The added Ru atom (originally bonded to 3 Ru) carrying 2 Cl and 2 PMe3 on Ru(0001) with one atom added on the surface (surface unit cell of 1.57 nm²) was studied in r2SCAN+rVV10 (remark: a state may be metastable; its electronic state is in doubt), where its Bader atomic charge of Ru equals 0.28 e, its Q_Bader(ligands, total) equals -0.57 e, its distance the Ru atom is displaced outwards equals 0.49 angstrom, its shortest Ru–surface bond length equals 2.68 angstrom and its Nb(Ru–surface), remaining equals 3.